DFT results

optB88-vdW//rev-vdW-DF2 predicts that the conversion of adsorbed CH3CH2OH to adsorbed CH2CH2OH plus adsorbed hydrogen on Ir(111) covered beforehand by 1.9 hfac per nm² (1.61 nm² cell, hfac: hexafluoroacetylacetonate) (remark: not checked against measurements) has a reaction energy relative to isolated adsorbed species, without coadsorbate interactions of 0.17 eV.